| Crystal | Case | Functional | Remark | Result |
|---|---|---|---|---|
| amorphous MoO3 surface bearing 4.1 OH groups per square nanometer, a model of the native oxide on Mo metal | reaction Mo(C6H6)2 → Mo(C6H6)* + C6H6, 10 Pa gas pressure, 1.46 nm² cell | transition-state theory on r²SCAN+rVV10 | this method missed its lab check on sticking probabilities; a higher saddle may lie on the way; a lower path may exist; a structure isn't fully relaxed; from a constrained structure, not a true saddle; its electronic state is in doubt; one patch of a glass that a learned potential made; other bonds change too; the path was followed in a higher electronic state; with estimated vibrations | log10 of the net rate per site in s⁻¹ at 150 °C, ignoring competing reactions 0.3; log10 of the net rate per site in s⁻¹ at 250 °C, ignoring competing reactions 3.0; log10 of the net rate per site in s⁻¹ at 350 °C, ignoring competing reactions 4.1; log10 of the net rate per site in s⁻¹ at 450 °C, ignoring competing reactions 4.1 |
| W(110)-(2×1)-O (0.5 ML, threefold hollow sites) | reaction HfCl4 → HfCl3* + Cl* at a full inhibitor layer of aniline (bound by aniline → C6H6N* + ½ H2; 3.5 per nm²), less one molecule per cell,, 10 Pa gas pressure, 1.70 nm² cell | transition-state theory on rev-vdW-DF2//r²SCAN+rVV10 | not checked against measurements; the product can fall back, so it assumes a further step that takes 1 s; with estimated vibrations | log10 of the net rate per site in s⁻¹ at 150 °C, ignoring competing reactions -1.0; log10 of the net rate per site in s⁻¹ at 250 °C, ignoring competing reactions -3.4; log10 of the net rate per site in s⁻¹ at 350 °C, ignoring competing reactions -5.0 |
| amorphous Ta2O5 with 4.7 OH per nm² | reaction Mo(MeCp)(CO)2(NO) → Mo(CO)2(NO)* + MeCp* (Mo(MeCp)(CO)2(NO) = dicarbonyl(methylcyclopentadienyl)(nitrosyl)molybdenum), 1.27 nm² cell, gas at 10 Pa | transition-state theory on rev-vdW-DF2//r²SCAN+rVV10 | this method missed its lab check on sticking probabilities; one patch of a glass that a learned potential made; the product can fall back, so it assumes a further step that takes 1 s; the saddle may be that of another motion; the slab has a lower form; with estimated vibrations | log10 of the net rate per site in s⁻¹ at 150 °C, ignoring competing reactions -13.0; log10 of the net rate per site in s⁻¹ at 250 °C, ignoring competing reactions -13.4; log10 of the net rate per site in s⁻¹ at 350 °C, ignoring competing reactions -13.6; log10 of the net rate per site in s⁻¹ at 450 °C, ignoring competing reactions -13.8 |
| a-HfO2 with a surface OH coverage of 6.7 per nm² | reaction O-H* + Mo(NtBu)2(NMe2)2 → O-Mo(NtBu)(NHtBu)(NMe2)2* (Mo(NtBu)2(NMe2)2 = bis(tert-butylimido)bis(dimethylamido)molybdenum), 10 Pa gas pressure, 2.39 nm² cell | transition-state theory on optB88-vdW//r²SCAN+rVV10 | r2SCAN+rVV10 missed its lab check on sticking probabilities; one patch of a glass that a learned potential made; the product can fall back, so it assumes a further step that takes 1 s; with estimated vibrations | log10 of the net rate per site in s⁻¹ at 150 °C, ignoring competing reactions 4.1; log10 of the net rate per site in s⁻¹ at 250 °C, ignoring competing reactions 0.5; log10 of the net rate per site in s⁻¹ at 350 °C, ignoring competing reactions -2.8; log10 of the net rate per site in s⁻¹ at 450 °C, ignoring competing reactions -5.1 |